Al$_{2}$Ga$_{3}$N$_{3}$As$_{2}$ (space group C2, #5) / r2SCAN / calculated band-gap energy: 1.55 eV
Hf$_{7}$C$_{3}$ (space group R-3m, #166), Ta$_{Hf}$ (site 4 of 4), substitution level 1/28 / optB88-vdW / D(E) averaged from about 0.4 eV below to about 0.4 eV above E$_{F}$: 0.623 states/eV per atom
CaNbIr2Al (space group F222) / PBEsol / D(E) averaged from about 0.4 eV below to about 0.4 eV above E$_{F}$: 0.717 states/eV per atom
ZrTi$_{5}$C$_{6}$ (space group C2/m, #12), N$_{C}$ (site 1 of 2), substitution level 1/18 / WC / D(E) averaged from about 0.4 eV below to about 0.4 eV above E$_{F}$: 0.178 states/eV per atom
PtNb$_{2}$Te$_{6}$ (space group C2/m, #12) / r²SCAN+rVV10 / D(E) averaged from about 0.2 eV below to about 0.2 eV above E$_{F}$: 0.253 states/eV per atom
Ba$_{4}$SbTe$_{2}$Br (100) surface (space group I4/mmm, #139), film thickness 6.9 Å / HISS / CBM depth below vacuum: 2.08 eV
Be$_{2}$SnPbSb$_{4}$ (space group I-4, #82) / PET-OMAD-S (machine-learned potential) / volume per atom: 28.0 Å3/atom
InBr$_{2}$ (indium dibromide) (space group Pnna, #52), (001) facet, film thickness 15.5 Å / HISS / calculated E$_{g}$^dir: 3.943 eV
La$_{2}$O (space group P4/mmm, #123) / BEEF-vdW / calculated band-gap energy: 0.00 eV
LaY4Ag (space group P4/mmm) / MACE-MPA-0 (machine-learned potential) / formation energy per atom: -0.09 eV/atom
WCu$_{4}$Al$_{3}$ (110) surface (space group P4/mmm, #123), film thickness 3.9 Å / HSEsol / calculated band-gap energy: 0.00 eV
Ga$_{4}$Se$_{3}$Te$_{3}$ (space group Cm, #8) / rMS-RPBEl (remark: doubtful: it includes the strain energy of another functional's geometry) / formation energy per atom: -0.40 eV/atom
Ni2AuInSb (space group P3m1) / PBEsol+DMFT / largest local d moment surviving at long times in the paramagnet: 0.069 μ_B / instantaneous d-shell moment (maximum over sites): 0.958 μ_B / ratio of the quasiparticle effective mass to the band mass: 1.247
BaYAgTe3 (space group Cmcm), Bi substituting for Te (3-fold site), 1 in 18 / r²SCAN+D3(BJ)+SOC (remark: doubtful: it includes the strain energy of another functional's geometry) / substitution energy: 2.12 eV
LaSeO$_{3}$F (001) surface (space group P2$_{1}$/m, #11), film thickness 6.7 Å / HSE06 / ionisation energy: 6.67 eV
ZrSnS$_{4}$ (space group C2/m, #12), 2D sheet, layer number N = 1 / r²SCAN+D3(BJ) / CBM depth below vacuum: 5.29 eV